La5Sn3O (I4/mcm) by DFT-r2SCAN -> electrons per atom (filled shells, La 5d) 1.9, band centre from the Fermi level (filled shells, La 5d) -2.09 eV, electrons per atom (filled shells, La 4f) 0.1, band centre from the Fermi level (filled shells, La 4f) -1.99 eV, electrons per atom (filled shells, Sn 5s) 1.4, band centre from the Fermi level (filled shells, Sn 5s) -7.03 eV